Calculated properties

Task: estimate the Boltzmann equation in r2SCAN, with La's mass set to 30 result for orthorhombic La2SiP (Cmcm, orthorhombic) (temperature: 600, mass of: La, mass: 30.0) (remark: without scattering by electrons; metallic, and in good metals electrons carry most of the heat; the lattice part leaves out scattering by electrons, so may be too high).
Answer: phonon thermal conductivity along the b axis at T = 600 K from r²SCAN Boltzmann transport calculations with the mass of one atomic species modified 2.89 W/m·K and κL along c at 600 K (r2SCAN BTE, mass of one atomic species changed) 10.39 W/m·K